DFT results

| compound | space group | case | method | remark | work function φ [eV] |
|---|---|---|---|---|---|
| orthorhombic Sn₂Si₃C₄Ge | Imm2, #44 | (010) surface, 5.1 Å film | r2SCAN meta-GGA | - | 5.09 |
| orthorhombic Y₂Au | Pnma, #62 | (001) surface, 13.3 Å film | r2SCAN+D3(BJ) | - | 2.84 |
| tetragonal LaIr₂SnSb | P4/nmm, #129 | (100) surface, 8.8 Å film | HSE06 hybrid DFT | - | 4.02 |
| hexagonal BaHfAu₂Ga₂ | P6̄m2, #187 | (112̄0) surface, 4.4 Å film | DFT (PBEsol) | - | 3.59 |
| tetragonal LaPtAlSi₂ | I4mm, #107 | (100) surface, 6.5 Å film | BEEF-vdW | - | 4.11 |
| La3ZnN | R-3c | (11-20) surface, 3.5 Å film | r2SCAN+D3(BJ) | - | 2.60 |
| tetragonal Nb₂Se | P4/nmm, #129 | isolated sheet, 2 layers | r2SCAN-L | - | 3.95 |
| monoclinic La₆C₂N | C2/m, #12 | (010) surface, 3.6 Å film | vdW-DF-C09 | - | 1.08 |
| tetragonal Sc₂PdAg | P4/mmm, #123 | (110) surface, 9.4 Å film | DFT (PBEsol) | - | 3.52 |
| monoclinic CaGa₄ | C2/m, #12 | (010) surface, 12.1 Å film | vdW-DF-C09 | - | 3.82 |
| YMn2PN | Cmcm | (100) surface, 7.1 Å film | r2SCAN+rVV10 | - | 3.77 |
| Hf3Zr3AuSb2 | P-62m | (10-10) surface, 13.3 Å film | DFT (PBEsol) | - | 4.01 |
| hexagonal Sc₃IrRh₂Sn₃ | P6̄2m, #189 | (101̄0) surface, 12.8 Å film | r2SCAN+SOC | - | 4.05 |
| cubic Nb₃Al₂C | P4₁32, #213 | (001) surface, 3.5 Å film | r2SCAN meta-GGA | doubtful | 3.88 |
| monoclinic La₈Al₂Ge | C2/m, #12 | (001) surface, 6.7 Å film | HSE06 hybrid DFT | - | 3.08 |
| Rh2Pd | I4/mmm | (100) surface, 5.4 Å film | DFT (PBEsol) | - | 4.86 |
| trigonal RhPd | P3m1, #156 | (112̄0) surface, 8.1 Å film | rev-vdW-DF2 | - | 5.01 |
| Mg₂CuNiGe₂ | - | (010)-cut slab, about 12 Å thick ({001} on the underlying tetragonal axes), with In for the outermost Mg | mBEEF | - | 4.48 |
| tetragonal MnFe₄ | I4/mmm, #139 | (001) surface, 21.0 Å film | DFT (PBEsol) | - | 4.03 |
| tetragonal YMn₂GeSi | I4mm, #107 | (100) surface, 7.7 Å film | DFT-LDA | - | 4.43 |
| tetragonal CrRh₂Co | I4/mmm, #139 | (100) surface, 7.4 Å film | HSE06 hybrid DFT | - | 4.46 |
| TaSn3S4Se4 | Pm | sheet, 1 layer | rVV10 | doubtful | 5.67 |
| tetragonal Mg₈Bi | I4/mmm, #139 | (100) surface, 14.6 Å film | DFT (PBEsol) | - | 3.48 |
| In4GeS3 | I4/mmm | (100) surface, 13.9 Å film | DFT (PBEsol) | - | 4.18 |